Calculated properties

* tungsten mononitride (#186): PBEsol unit cell dimension a 2.889 Å, unit cell dimension c 6.414 Å, crystal density 14.17 g/cm3, mean distance to the closest neighbouring atom 1.990 Å, smallest interatomic separation 1.990 Å [experiment: WN (hexagonal, P-6m2): density = 15940 kg/m³, or 15.94 g/cm³]
* matlockite-type SrFBr(100) surface (#129), 4.2 Å film: rVV10 (remark: doubtful: it includes the strain energy of another functional's geometry) surface energy σ 0.39 J/m^2
* hcp cadmium(10-10) surface, 15.2 Å film: PBE (remark: doubtful: it includes the strain energy of another functional's geometry) surface energy σ 0.25 J/m^2 [experiment: Cd (phase not stated): mean surface energy = 0.675 J/m² (563 to 573 K)]
* ThGeTe(100) surface (#139), 4.2 Å film: r²SCAN+SOC calculated VBM–CBM gap 0.00 eV